Computed values

r2SCAN+rVV10 predicts that acetic acid adsorbed on TiN(111), with a full layer of F in the places of the next N (coverage 1.08 × 10¹⁴ cm⁻², molecular state) (remark: an idealized termination) has a slab deformation energy of 0.02 eV, an adsorbate contribution to the deformation energy of 0.00 eV, an interaction energy between the deformed adsorbate and the deformed surface of -0.36 eV and a nonlocal dispersion contribution to the adsorption energy of -0.23 eV. r2SCAN+rVV10 gives pyridine adsorbed on hydroxylated α-Al2O3(0001), with 5.1 terminal OH and 5.1 bridging OH per nm² (coverage 0.73 per nm², intact) (remark: a bond of the surface opens) a slab deformation energy of 1.29 eV, an adsorbate contribution to the deformation energy of 0.05 eV, an interaction energy between the deformed adsorbate and the deformed surface of -2.77 eV and a nonlocal dispersion contribution to the adsorption energy of -0.41 eV. r2SCAN+rVV10 predicts that ZrCl4 on GaN(0001) carrying Cl at a 3:4 ratio to the top Ga atoms (coverage 0.95 × 10¹⁴ cm⁻², molecular state) (remark: the slab has an unscreened polarization field; a bond of the surface opens) has a slab deformation energy of 1.75 eV, an adsorbate contribution to the deformation energy of 1.40 eV, an interaction energy between the deformed adsorbate and the deformed surface of -3.66 eV, a nonlocal dispersion contribution to the adsorption energy of -0.48 eV, a change in vibrational zero-point energy (ZPE) due to adsorption of 0.03 eV and a highest harmonic vibrational frequency of the adsorbate of 401 cm⁻¹. r2SCAN+rVV10 gives Zr(NEtMe)4 adsorbed on hydroxylated bixbyite Y2O3(111), with 3.1 bridging OH per nm² (coverage 0.52 per nm², intact) a slab deformation energy of 0.61 eV, an adsorbate contribution to the deformation energy of 1.35 eV, an interaction energy between the deformed adsorbate and the deformed surface of -4.23 eV and a nonlocal dispersion contribution to the adsorption energy of -1.08 eV. r2SCAN+rVV10 gives SiH(NMe2)3 adsorbed on hydroxylated wurtzite ZnO(0001), with 5.6 bridging OH per nm² (coverage 0.92 × 10¹⁴ cm⁻², molecular state) (remark: the slab has an unscreened polarization field; a bond of the surface opens) a slab deformation energy of 1.97 eV, an adsorbate contribution to the deformation energy of 2.94 eV, an interaction energy between the deformed adsorbate and the deformed surface of -6.67 eV and a nonlocal dispersion contribution to the adsorption energy of -0.83 eV. r2SCAN+rVV10 predicts that hexafluoroacetylacetone (enol) adsorbed on bare β-Si3N4(0001) (coverage 0.67 × 10¹⁴ cm⁻², molecular state) (remark: the surface is metastable, as it has a lower form; at best metastable, as a reacted form is lower in r2SCAN+rVV10) has a slab deformation energy of 2.06 eV, an adsorbate contribution to the deformation energy of 5.94 eV, an interaction energy between the deformed adsorbate and the deformed surface of -13.95 eV and a nonlocal dispersion contribution to the adsorption energy of -0.70 eV. r2SCAN+rVV10 gives BF3 on β-Ga2O3(010) with a fluorinated surface of 2.9 terminal and 8.7 bridging F per nm² (coverage 0.73 × 10¹⁴ cm⁻², molecular state) (remark: the surface is metastable, as it has a lower form) a slab deformation energy of 0.50 eV, an adsorbate contribution to the deformation energy of 1.33 eV, an interaction energy between the deformed adsorbate and the deformed surface of -3.07 eV, a nonlocal dispersion contribution to the adsorption energy of -0.22 eV, a change in vibrational zero-point energy (ZPE) due to adsorption of 0.03 eV and a highest harmonic vibrational frequency of the adsorbate of 1368 cm⁻¹. r2SCAN+rVV10 gives EtOH adsorbed on Ge(111), with one Cl on each top Ge atom (coverage 0.80 per nm², intact) a slab deformation energy of 0.00 eV, an adsorbate contribution to the deformation energy of 0.00 eV, an interaction energy between the deformed adsorbate and the deformed surface of -0.24 eV and a nonlocal dispersion contribution to the adsorption energy of -0.14 eV. r2SCAN+rVV10 predicts that N2O on an aminated monoclinic HfO2(001) slab with 3.8 bridging NH2 and 3.8 bridging OH per nm² (coverage 0.95 × 10¹⁴ cm⁻², molecular state) (remark: the surface is metastable, as it has a lower form) has a slab deformation energy of 0.03 eV, an adsorbate contribution to the deformation energy of 0.00 eV, an interaction energy between the deformed adsorbate and the deformed surface of -0.42 eV, a nonlocal dispersion contribution to the adsorption energy of -0.19 eV, a change in vibrational zero-point energy (ZPE) due to adsorption of 0.02 eV and a highest harmonic vibrational frequency of the adsorbate of 2351 cm⁻¹. r2SCAN+rVV10 gives Sn[N(CH3)2]4 on the clean Cu(100) surface (coverage 0.99 × 10¹⁴ cm⁻², molecular state) (remark: partly dissociated, with a bond stretched by over 18%; at best metastable, as a reacted form is lower in r2SCAN+rVV10) a slab deformation energy of 0.17 eV, an adsorbate contribution to the deformation energy of 2.77 eV, an interaction energy between the deformed adsorbate and the deformed surface of -5.74 eV and a nonlocal dispersion contribution to the adsorption energy of -1.17 eV. r2SCAN+rVV10 gives AlEt3 adsorbed on fluorinated rutile TiO2(110), with 5.2 terminal F and 5.2 bridging F per nm² (coverage 0.87 × 10¹⁴ cm⁻², molecular state) (remark: the gap nearly closes, so it's sensitive to the cell and method; the surface is metastable, as it has a lower form; at best metastable, as a reacted form is lower in r2SCAN+rVV10) a slab deformation energy of 0.17 eV, an adsorbate contribution to the deformation energy of 0.19 eV, an interaction energy between the deformed adsorbate and the deformed surface of -1.11 eV and a nonlocal dispersion contribution to the adsorption energy of -0.49 eV. r2SCAN+rVV10 predicts that OH adsorbed on the bare (110) facet of Nb (coverage 0.81 × 10¹⁴ cm⁻², molecular state) has a slab deformation energy of 0.09 eV, an adsorbate contribution to the deformation energy of 0.01 eV, an interaction energy between the deformed adsorbate and the deformed surface of -5.30 eV, a nonlocal dispersion contribution to the adsorption energy of -0.13 eV, a change in vibrational zero-point energy (ZPE) due to adsorption of 0.13 eV and a highest harmonic vibrational frequency of the adsorbate of 3775 cm⁻¹.